crystal, symmetry, theory, K0 [GPa]
monoclinic C3 Ge1 Si1 Sn1, "Cm, no. 8", GGA-PBEsol, 175
orthorhombic Cu2 Ni1 Sn1, "Cmcm, no. 63", MACE-MPA-0 (machine-learned potential), 123
trigonal C6 Ge2 Pb1 Si3, "P31m, no. 157", GFN1-xTB (tight binding), 175
trigonal Co4 Cu3, "P3m1, no. 156", EAM (force field), 149
monoclinic O3 Sn1 Zn1, "C2/m, no. 12", MACE-MPA-0 (machine-learned potential), 112
FeNi6, C2/m, EAM (force field), 169
Cu2Ga2S3Se, C2, PET-OMat-S (machine-learned potential), 71
monoclinic Cd1 O7 Zn6, "C2/m, no. 12", GGA-PBE, 147